Computed values

| compound | method | remark | RMS deviation of the O vacancy filling reaction energy from its site average (source ½Cl2, q = +2 unfilled and +1 filled, electron chemical potential at the CBM) [eV] |
|---|---|---|---|
| Cl dopant at the O site of amorphous In-Ga-O with cation ratio In:Ga = 2:1 | DD-PBE0 | a learned potential made the glass; not checked against measurements; only 4 of 8 sites gave a value; the sites that gave a value needn't be typical | 0.38 |